Calculated properties

LDA gives a neutral hafnium vacancy defect (Vac_Hf) in ordered Hf₀.₅Ti₀.₅N (space group P6̄m2) (36-atom supercell, referenced to the pure elements) (remark: doubtful: it includes the strain energy of another functional's geometry) a defect formation energy of 4.45 eV.
PBE+D4 gives neutral antisite aluminum on the gallium sublattice (Al_Ga) in ordered ZnGa₁.₅Al₀.₅O₄ (space group R3̄m) (28-atom supercell, referenced to the pure elements) (remark: doubtful: it includes the strain energy of another functional's geometry) a defect formation energy of -3.05 eV.
PET-OMat-S (machine-learned potential) predicts that a neutral titanium vacancy defect (Vac_Ti) in TiCoNiSi₆ (space group P3m1) (36-atom supercell, referenced to the pure elements) has a defect formation energy of 2.89 eV.
LDA predicts that neutral interstitial cadmium (Cdᵢ) in ordered Mg₀.₄Cd₀.₂Zn₀.₄O (space group Cm) (30-atom supercell, referenced to the pure elements) (remark: doubtful: it includes the strain energy of another functional's geometry) has a defect formation energy of 2.17 eV.
GGA-PBE predicts that a neutral aluminum vacancy defect (Vac_Al) (next to 4 Al and 2 Au) in Hf₄AuAgAl₆ (space group C2/m) (36-atom supercell, referenced to the pure elements) (remark: doubtful: it includes the strain energy of another functional's geometry) has a defect formation energy of 2.17 eV.
r2SCAN+rVV10 gives a neutral germanium vacancy defect (Vac_Ge) (next to 3 Te and 1 Ti) in ordered Hf₀.₅Ti₀.₅GeTe₄ (space group Cm) (36-atom supercell, referenced to the pure elements) (remark: doubtful: it includes the strain energy of another functional's geometry) a defect formation energy of 1.55 eV.
GGA-PBE gives a neutral Mg vacancy (site 3 of 4) in Mg4GeSiO8 (space group Ima2) (28-atom cell, from the pure elements) a defect formation energy of 8.46 eV.
LDA predicts that a neutral Li interstitial in Cu2O (space group Pn-3m) (24-atom cell, O-rich) (remark: doubtful: it includes the strain energy of another functional's geometry) has a defect formation energy of -0.14 eV.
PET-OMAD-S (machine-learned potential) gives a neutral zinc vacancy defect (Vac_Zn) in ordered Hg₀.₅Zn₀.₅Te (space group P6₃mc) (32-atom supercell, referenced to the pure elements) a defect formation energy of 1.74 eV.
r2SCAN+rVV10 predicts that neutral antisite niobium on the tungsten sublattice (Nb_W) in NbWS₂Se₂ (space group P6̄m2) (24-atom supercell, referenced to the pure elements) (remark: doubtful: it includes the strain energy of another functional's geometry) has a defect formation energy of -1.18 eV.
PBE+D3(BJ) predicts that neutral copper at an interstitial site (Cuᵢ) in ordered In₀.₂Ga₀.₄Al₀.₄N (space group R3m) (30-atom supercell, referenced to the pure elements) (remark: doubtful: it includes the strain energy of another functional's geometry) has a defect formation energy of 4.59 eV.
PBE+D3(BJ) predicts that neutral interstitial hafnium (Hfᵢ) in 1T-hafnium disulfide (space group P3̄m1) (supercell size: 27 atoms, chemical potential limit: Hf-rich) has a defect formation energy of -1.40 eV.
AM05 gives a neutral tantalum vacancy defect (Vac_Ta) (next to 2 Ge, 3 Si and 6 Ta) in ordered Ta₅Ge₁.₅Si₁.₅ (space group Fmm2) (32-atom supercell, referenced to the pure elements) (remark: doubtful: it includes the strain energy of another functional's geometry) a defect formation energy of 3.15 eV.
PBE+D3 predicts that a neutral carbon vacancy defect (Vac_C) (site 2 of 3) in GeSi₈C₃ (space group P3m1) (36-atom supercell, referenced to the pure elements) (remark: doubtful: it includes the strain energy of another functional's geometry) has a defect formation energy of -3.41 eV.
PET-OMat-S+D3(BJ) (machine-learned potential) predicts that a neutral mercury vacancy defect (Vac_Hg) (next to 1 Se and 3 Te) in Hg₃Zn₃Se₅Te (space group P3m1) (36-atom supercell, referenced to the pure elements) has a defect formation energy of 0.00 eV.
PBE+D3(BJ) gives a neutral Mo vacancy in TaMoS2Se2 (space group P3m1) (24-atom cell, from the pure elements) a defect formation energy of 5.76 eV.